First-principles data

* CsBaVS4 (Pnma): r2SCAN+rVV10 u_rms(Cs) along a at 298 K 0.183 Å, square root of the b-axis mean-square displacement of Cs at 298 K 0.139 Å, rms vibrational amplitude of cesium in the c direction at 298 K 0.148 Å, u_rms(Ba) along a at 298 K 0.123 Å, square root of the b-axis mean-square displacement of Ba at 298 K 0.139 Å, rms vibrational amplitude of barium in the c direction at 298 K 0.117 Å
* Zn(NH3)CO3 (Pna2_1): r2SCAN+rVV10 u_rms(O) along a at 298 K 0.130 Å, square root of the b-axis mean-square displacement of O at 298 K 0.154 Å, rms vibrational amplitude of oxygen in the c direction at 298 K 0.184 Å, u_rms(N) along a at 298 K 0.167 Å, square root of the b-axis mean-square displacement of N at 298 K 0.163 Å, rms vibrational amplitude of nitrogen in the c direction at 298 K 0.160 Å
* orthorhombic AgInS2: r2SCAN u_rms(Ag) along a at 298 K 0.187 Å, square root of the b-axis mean-square displacement of Ag at 298 K 0.185 Å, rms vibrational amplitude of silver in the c direction at 298 K 0.180 Å, u_rms(In) along a at 298 K 0.123 Å, square root of the b-axis mean-square displacement of In at 298 K 0.124 Å, rms vibrational amplitude of indium in the c direction at 298 K 0.124 Å
* Ca3Ti2O7 (Cmc21): r2SCAN u_rms(Ca) along a at 298 K 0.075 Å, square root of the b-axis mean-square displacement of Ca at 298 K 0.090 Å, rms vibrational amplitude of calcium in the c direction at 298 K 0.095 Å, u_rms(Ti) along a at 298 K 0.071 Å, square root of the b-axis mean-square displacement of Ti at 298 K 0.066 Å, rms vibrational amplitude of titanium in the c direction at 298 K 0.065 Å
* Rb2NbF6 (P-3m1): r2SCAN rms vibrational amplitude of rubidium in the c direction at 298 K 0.134 Å, rms vibrational amplitude of rubidium in a direction perpendicular to c at 298 K 0.140 Å, rms vibrational amplitude of niobium in the c direction at 298 K 0.116 Å, rms vibrational amplitude of niobium in a direction perpendicular to c at 298 K 0.105 Å, rms vibrational amplitude of fluorine in the c direction at 298 K 0.155 Å, rms vibrational amplitude of fluorine in a direction perpendicular to c at 298 K 0.169 Å
* Sr2ZnSi2O7 (P-42_1m): r2SCAN rms vibrational amplitude of strontium in the c direction at 298 K 0.084 Å, rms vibrational amplitude of strontium in a direction perpendicular to c at 298 K 0.089 Å, rms vibrational amplitude of zinc in the c direction at 298 K 0.091 Å, rms vibrational amplitude of zinc in a direction perpendicular to c at 298 K 0.076 Å, rms vibrational amplitude of silicon in the c direction at 298 K 0.068 Å, rms vibrational amplitude of silicon in a direction perpendicular to c at 298 K 0.072 Å
* TlTaS3 (Pnma): r2SCAN u_rms(Tl) along a at 298 K 0.207 Å, square root of the b-axis mean-square displacement of Tl at 298 K 0.137 Å, rms vibrational amplitude of thallium in the c direction at 298 K 0.221 Å, u_rms(Ta) along a at 298 K 0.114 Å, square root of the b-axis mean-square displacement of Ta at 298 K 0.113 Å, rms vibrational amplitude of tantalum in the c direction at 298 K 0.123 Å
* BaP3 (P2_1/c): r2SCAN+rVV10 u_rms(Ba) along a at 298 K 0.102 Å, square root of the b-axis mean-square displacement of Ba at 298 K 0.120 Å, rms vibrational amplitude of barium in the c direction at 298 K 0.109 Å, u_rms(P) along a at 298 K 0.106 Å, square root of the b-axis mean-square displacement of P at 298 K 0.103 Å, rms vibrational amplitude of phosphorus in the c direction at 298 K 0.100 Å
* KV(SO4)2 (R-3): r2SCAN+U rms vibrational amplitude of potassium in the c direction at 298 K 0.203 Å, rms vibrational amplitude of potassium in a direction perpendicular to c at 298 K 0.140 Å, rms vibrational amplitude of vanadium in the c direction at 298 K 0.120 Å, rms vibrational amplitude of vanadium in a direction perpendicular to c at 298 K 0.075 Å, rms vibrational amplitude of sulfur in the c direction at 298 K 0.112 Å, rms vibrational amplitude of sulfur in a direction perpendicular to c at 298 K 0.083 Å
* AuRhS2 (C2/c): r2SCAN u_rms(Au) along a at 298 K 0.076 Å, square root of the b-axis mean-square displacement of Au at 298 K 0.125 Å, rms vibrational amplitude of gold in the c direction at 298 K 0.115 Å, u_rms(Rh) along a at 298 K 0.063 Å, square root of the b-axis mean-square displacement of Rh at 298 K 0.062 Å, rms vibrational amplitude of rhodium in the c direction at 298 K 0.065 Å
* KSrVO4 (P2_12_12_1): r2SCAN u_rms(V) along a at 298 K 0.077 Å, square root of the b-axis mean-square displacement of V at 298 K 0.079 Å, rms vibrational amplitude of vanadium in the c direction at 298 K 0.077 Å, u_rms(O) along a at 298 K 0.115 Å, square root of the b-axis mean-square displacement of O at 298 K 0.112 Å, rms vibrational amplitude of oxygen in the c direction at 298 K 0.114 Å
* Ba3Sr9Al4O16F4 (P422): r2SCAN rms vibrational amplitude of barium in the c direction at 298 K 0.075 Å, rms vibrational amplitude of barium in a direction perpendicular to c at 298 K 0.084 Å, rms vibrational amplitude of strontium in the c direction at 298 K 0.078 Å, rms vibrational amplitude of strontium in a direction perpendicular to c at 298 K 0.079 Å, rms vibrational amplitude of aluminum in the c direction at 298 K 0.059 Å, rms vibrational amplitude of aluminum in a direction perpendicular to c at 298 K 0.069 Å
* Lu4Zr3O12 (P-1): r2SCAN u_rms(Lu) along a at 298 K 0.065 Å, square root of the b-axis mean-square displacement of Lu at 298 K 0.061 Å, rms vibrational amplitude of lutetium in the c direction at 298 K 0.063 Å, u_rms(Zr) along a at 298 K 0.058 Å, square root of the b-axis mean-square displacement of Zr at 298 K 0.059 Å, rms vibrational amplitude of zirconium in the c direction at 298 K 0.070 Å
* Sr2GeAsN (P2_1/m): r2SCAN u_rms(As) along a at 298 K 0.105 Å, square root of the b-axis mean-square displacement of As at 298 K 0.096 Å, rms vibrational amplitude of arsenic in the c direction at 298 K 0.114 Å, u_rms(N) along a at 298 K 0.091 Å, square root of the b-axis mean-square displacement of N at 298 K 0.108 Å, rms vibrational amplitude of nitrogen in the c direction at 298 K 0.123 Å
* TiSn9O20 (C2/m): r2SCAN u_rms(Ti) along a at 298 K 0.059 Å, square root of the b-axis mean-square displacement of Ti at 298 K 0.066 Å, rms vibrational amplitude of titanium in the c direction at 298 K 0.068 Å, u_rms(Sn) along a at 298 K 0.050 Å, square root of the b-axis mean-square displacement of Sn at 298 K 0.057 Å, rms vibrational amplitude of tin in the c direction at 298 K 0.056 Å
* NiPtS4 (P2/m): r2SCAN+rVV10 u_rms(Ni) along a at 298 K 0.068 Å, square root of the b-axis mean-square displacement of Ni at 298 K 0.068 Å, rms vibrational amplitude of nickel in the c direction at 298 K 0.101 Å, u_rms(Pt) along a at 298 K 0.064 Å, square root of the b-axis mean-square displacement of Pt at 298 K 0.060 Å, rms vibrational amplitude of platinum in the c direction at 298 K 0.099 Å
* Mg3CoCl8 (R-3m): r2SCAN+U+rVV10 rms vibrational amplitude of magnesium in the c direction at 298 K 0.149 Å, rms vibrational amplitude of magnesium in a direction perpendicular to c at 298 K 0.109 Å, rms vibrational amplitude of cobalt in the c direction at 298 K 0.147 Å, rms vibrational amplitude of cobalt in a direction perpendicular to c at 298 K 0.105 Å, rms vibrational amplitude of chlorine in the c direction at 298 K 0.128 Å, rms vibrational amplitude of chlorine in a direction perpendicular to c at 298 K 0.116 Å
* Ca3Sn2O7 (Cmc2_1): r2SCAN u_rms(Ca) along a at 298 K 0.077 Å, square root of the b-axis mean-square displacement of Ca at 298 K 0.084 Å, rms vibrational amplitude of calcium in the c direction at 298 K 0.082 Å, u_rms(Sn) along a at 298 K 0.058 Å, square root of the b-axis mean-square displacement of Sn at 298 K 0.057 Å, rms vibrational amplitude of tin in the c direction at 298 K 0.056 Å
* NASICON-type MnTi4(PO4)6: r2SCAN+U rms vibrational amplitude of oxygen in the c direction at 298 K 0.104 Å, rms vibrational amplitude of oxygen in a direction perpendicular to c at 298 K 0.104 Å
* Zn2GaCr3Se8 (R-3m): r2SCAN rms vibrational amplitude of selenium in the c direction at 298 K 0.083 Å, rms vibrational amplitude of selenium in a direction perpendicular to c at 298 K 0.083 Å
* AlTe (P63/mmc): r2SCAN+rVV10 rms vibrational amplitude of aluminum in the c direction at 298 K 0.126 Å, rms vibrational amplitude of aluminum in a direction perpendicular to c at 298 K 0.117 Å, rms vibrational amplitude of tellurium in the c direction at 298 K 0.131 Å, rms vibrational amplitude of tellurium in a direction perpendicular to c at 298 K 0.107 Å
* β-CaB4O7: r2SCAN u_rms(Ca) along a at 298 K 0.091 Å, square root of the b-axis mean-square displacement of Ca at 298 K 0.104 Å, rms vibrational amplitude of calcium in the c direction at 298 K 0.085 Å, u_rms(B) along a at 298 K 0.058 Å, square root of the b-axis mean-square displacement of B at 298 K 0.059 Å, rms vibrational amplitude of boron in the c direction at 298 K 0.058 Å
* PrIn2Cl5 (Pnma): r2SCAN+rVV10 u_rms(Pr) along a at 298 K 0.133 Å, square root of the b-axis mean-square displacement of Pr at 298 K 0.107 Å, rms vibrational amplitude of praseodymium in the c direction at 298 K 0.123 Å, u_rms(In) along a at 298 K 0.185 Å, square root of the b-axis mean-square displacement of In at 298 K 0.201 Å, rms vibrational amplitude of indium in the c direction at 298 K 0.197 Å
* SrGaAlTe4 (P4/nbm): r2SCAN+rVV10 rms vibrational amplitude of tellurium in the c direction at 298 K 0.108 Å, rms vibrational amplitude of tellurium in a direction perpendicular to c at 298 K 0.117 Å